Simulation summary

At the G0W0+BSE level, nitronium nitrate (N₂O₅) (at a pressure of 2 GPa) shows an optical gap (lowest bright exciton) of 4.719 eV and a BSE refractive index at 589 nm of 1.619.
According to HSE06+BSE, B1 N1 (Fmm2, no. 42) (+1.5% [100]/[010] shear strain) has an optical gap (lowest bright exciton) of 5.055 eV and a BSE refractive index at 589 nm of 2.203. In the lab, unstrained B1 N1 (cubic, F-43m) shows a refractive index of 2.11 (at 500 nm, 298 K).
At the HSE06+BSE level, C4H6O2 (Fdd2) (at 8 GPa) (remark: doubtful: the result may have an error that comes from the set-up or the analysis) shows an optical gap (lowest bright exciton) of 5.658 eV.
At the HSE06+BSE level, Mo2 O8 Pb1 Sr1 (I-4, no. 82) (uniaxial strain ε = -0.8% along [001]) shows an optical gap (lowest bright exciton) of 3.704 eV and a BSE refractive index at 589 nm of 2.273.